Computed values

CsHS (P21/m) | BEEF-vdW | calculated band gap 3.15 eV
hexagonal GaS, +2.4% shear strain between [1-100] and [0001] | r2SCAN+rVV10 | calculated band gap 2.02 eV [measured: unstrained GaS (P63/mmc): band gap 2.5 eV]
L12 Pt3In (#221), +3.6% uniaxial strain along [001], other dimensions held | r2SCAN | lowest optical phonon at the zone centre (negative if imaginary) 83.32 cm⁻¹
orthorhombic Cs2PtS2 (#71) | HSE06@PBE | calculated band gap 2.31 eV
SnSiO4 (C2221) | PBEsol | bulk modulus 11 GPa
WMo3N4 (Cmm2) | HSE12+SOC | calculated band gap 0.00 eV
tetragonal BaCaMg (#107) | PET-OMat-S (machine-learned potential) | shear modulus (Hill average) 8.79 GPa | Young's modulus (Hill average) 21.96 GPa | elastic constant C11 21.74 GPa | elastic constant C12 9.45 GPa | elastic constant C13 12.08 GPa | elastic constant C33 20.96 GPa
cubic ErCu4Zn (#216), on the lattice of ScCu4Zn | PBEsol+SOC | density of states within about 0.2 eV of the Fermi level 1.285 states/eV per atom | largest spin moment on one atom 2.417 μB | largest orbital moment on one atom, in size 3.331 μB
monoclinic Al8P5Sb3 (#6), on the lattice of Ga8P5Sb3 | LDA | calculated band gap 0.40 eV
orthorhombic TaMo3Ni2 (#42) | HISS | volume 14.0 Å³/atom
tetragonal V2MoIr (#123) | HSE12s | density of states within about 0.2 eV of the Fermi level 0.885 states/eV per atom | mean Fermi velocity 3.368 10⁵ m/s
orthorhombic K3Na2AgTe3 (#38) | HSE06 | electron effective mass 0.19 m_e
L12 ZnPt3 (#221) | HSE06 (remark: without LO-TO splitting) | highest zone-center phonon 199 cm-1
InGa2P3 (C222) | PBEsol | volume 21.8 Å³/atom
orthorhombic CaZnHgF6 (#44) | TM | volume 12.7 Å³/atom
monoclinic Cd2MnI5Cl (#8), -3% uniaxial strain along [100] | MVS | magnetic moment 0.56 μB/atom
chalcopyrite AgInTe2, -2.4% biaxial strain in the (100) plane | HSE06 | calculated smallest direct gap 0.989 eV | energy relative to the unstrained cell 5.452 meV/atom | mean in-plane stress, positive in tension -1.077 GPa [measured: unstrained AgInTe2 (I-42d): smallest direct gap 1.12 eV (300 K, absorption)]
rhombohedral K2PbHgCl6 (#146) | HSE06 | formation energy -1.39 eV/atom
trigonal ReVS3Se (#156) | SCAN+rVV10 | calculated band gap 0.00 eV
tetragonal AlZr (#129), on the lattice of MgZr | HSE06 | calculated band gap 0.00 eV [measured: unstrained AlZr (Cmcm): band gap 0 eV (metallic, no gap)]
TiVMo2O6 (R3), +1.2% biaxial strain in the (0001) plane | r2SCAN+D3(BJ)-ATM (remark: doubtful) | volume 10.8 Å³/atom
Mn2Fe2HfZrSi4 (C222), +1.8% shear strain between [010] and [001] | PBEsol | lowest optical phonon at the zone centre (negative if imaginary) 99.86 cm⁻¹
Mg2HgO3 (Cmcm) | PBEsol | lowest optical phonon at the zone centre (negative if imaginary) 34.94 cm⁻¹
monoclinic Ca3WO6 (#12), +3% uniaxial strain along [100] | r2SCAN | longest distance from O to its first shell of neighbours 1.929 Å | mean transverse strain -0.624 %